## CC(O)CO(a) → CCO(a) + CO(a) on the iridium (100) surface
r²SCAN+rVV10//rev-vdW-DF2 results
remark: the same calculation in rev-vdW-DF2 missed its lab check
activation barrier from the adsorbed reactant: 0.16 eV

## reaction Rh(acac)(cod)* → Rh(cod)* + acac* on Rh(211) precovered with 7.9 NH per nm², 1.78 nm² cell, acac: acetylacetonate, cod: 1,5-cyclooctadiene
RPBE//rev-vdW-DF2 results
remark: the reactant is unbound in this method, so this means little
activation barrier from the adsorbed reactant: 1.35 eV